First-principles data

We ran HSE06 hybrid DFT on the K_La defect (9-fold site) in La₂Pt₂Ge₃ (space group #11) (1/8 substitution) and found that its average DOS within approximately ±0.4 eV of the Fermi level is 0.277 states/eV per atom.
We ran HSE06 hybrid DFT on Ti₃GaN (space group #127) and found that its average DOS within approximately ±0.2 eV of the Fermi level is 0.505 states/eV per atom.